DFT results

compound; theory; thermal pressure slope ∂Pth/∂T along a at room temperature [MPa/K]; temperature derivative of thermal pressure in the b direction at room temperature [MPa/K]; ∂Pc/∂T at constant strain at room temperature [MPa/K]
chalcopyrite InGaSb2; r2SCAN+rVV10; 0.94; 0.94; 0.90